First-principles data

At the harmonic transition-state theory on RPBE//rev-vdW-DF2 level, bond scission in SiH$_{3}$CH$_{3}$* to give CH$_{3}$* and SiH$_{3}$* on Si-terminated NbSi$_{2}$(10$\bar{1}$2) with a pre-existing F adlayer of 16.3 atoms per nm² (1.53 nm² cell) (remark: the layer has a lower arrangement that the search missed; the surface itself rearranges; the layer rearranges into a higher form than its reference, and a lower one may exist; may include a further rebuilding of the surface; a lower path, on which other bonds change too, may exist) shows a log10(reaction probability per collision from the gas) at 300 °C, site blocking by the layer ignored of -50.3.